Simulation summary

Formula; System; Theory; Remark; Binding energy (positive if bound) relative to 2 free F atoms (Fermi level at the VBM of amorphous InGaZnO4) [eV]; Binding energy (positive if bound) relative to 2 free F atoms (Fermi level at mid-gap of amorphous InGaZnO4) [eV]; Binding energy (positive if bound) relative to 2 free F atoms (Fermi level at the CBM of amorphous InGaZnO4) [eV]
missing O atom with 2 F atoms added, near the boundary of amorphous Al2O3 on amorphous InGaZnO4; in the amorphous Al2O3, 2.0 Å away from interface 2; HISS; "one site in one model; a lower structure may be missing; not checked against measurements"; 2.68; 6.23; 9.78